Calculated properties

orthorhombic Br1 F3 K2 Pd1 in Amm2 by HSE → computed electronic band gap 2.5 eV
monoclinic Al1 B2 Lu1 O6 in C2/c by DD-RSH-CAM with spin-orbit coupling → computed electronic band gap 9.9 eV
LaMoO4 in P-1 by r²SCAN → computed electronic band gap 0.7 eV
V4InAlC2 in P-6m2 by r²SCAN → computed electronic band gap 0.0 eV
monoclinic Cl1 O3 Re1 in C2/m, spin-paired calculation by r2SCAN+rVV10 → computed electronic band gap 2.1 eV
tetragonal Eu1 Ge2 Sc2 in I4/mmm by GGA-PBE → computed electronic band gap 0.0 eV
cubic Cl6 Na1 Rb2 Tl1 in Fm$\bar{3}$m by HSE → computed electronic band gap 3.2 eV
tetragonal Na3SbS4 in P-421c by HSE → computed electronic band gap 3.1 eV
cubic Hg2 Nb2 O7 in Fd$\bar{3}$m by DD-r2SCANH with spin-orbit coupling → computed electronic band gap 2.1 eV [experiment: band gap 1.8 eV (n-type electrode)]
triclinic KMg$_{2}$(CO$_{3}$)$_{2}$(HCO$_{3}$)·2H$_{2}$O in P1 by PBE0 → computed electronic band gap 7.2 eV
tetragonal Al2 Cl2 O5 Sr3 in I4/mmm, spin-paired calculation by r²SCAN → computed electronic band gap 4.5 eV
rhombohedral O3 Pb2 in R$\bar{3}$c by HSE → computed electronic band gap 2.8 eV
BaCu4CdO4 in C2221 by r²SCAN → computed electronic band gap 0.7 eV
marcasite-type FeP$_{2}$ in Pnnm by DD-r2SCANH → computed electronic band gap 1.1 eV [experiment: band gap 0.4 eV (C18)]
monoclinic B3 F15 Ho2 in Pc by HSE (remark: 4f levels left out) → computed electronic band gap 9.6 eV
Li4Sr3Si2N6 in C2/m by r²SCAN → computed electronic band gap 2.5 eV
Cs2SbBrCl5 in I41/amd by HSEsol → computed electronic band gap 0.7 eV
monoclinic Li1 Pb1 Sb1 Te3 in Cm by r²SCAN → computed electronic band gap 0.6 eV
triclinic As1 P2 Sb1 Se6 in P1, spin-paired calculation by vdW-DF-cx → computed electronic band gap 0.6 eV
orthorhombic F6 Li2 Rb1 Y1 in Pmma by r²SCAN → computed electronic band gap 6.8 eV
tetragonal C1 N1 Tl1 in P4/nmm by HSE → computed electronic band gap 2.5 eV
triclinic B1 Cd1 Li1 O3 in P$\bar{1}$ by r²SCAN → computed electronic band gap 3.1 eV
VF2 in P42/mnm by r2SCAN+U+rVV10 → computed electronic band gap 2.5 eV
orthorhombic Br4 Cr1 Tl2 in Cmce by r2SCAN+rVV10 → computed electronic band gap 0.4 eV
tetragonal Ir2 La1 Si1 in I4$_{1}$/amd by GGA-PBE → computed electronic band gap 0.0 eV
CuSi2BN4 in I-42m by HSE → computed electronic band gap 3.7 eV
cubic Ba1 K1 P1 in F$\bar{4}$3m by HSE → computed electronic band gap 1.8 eV
orthorhombic B2 Se3 in Pnma by HSE → computed electronic band gap 2.6 eV
rhombohedral Bi1 La3 Se3 in R3c by HSE → computed electronic band gap 0.8 eV
MgFeSi2O6 in I4/m by r2SCAN+U → computed electronic band gap 3.8 eV
rhombohedral B4 S3 Se1 in R$\bar{3}$m by DD-r2SCANH with spin-orbit coupling → computed electronic band gap 3.5 eV
orthorhombic Cs1 F2 H1 O2 Tc1 in Pnma by r²SCAN → computed electronic band gap 1.5 eV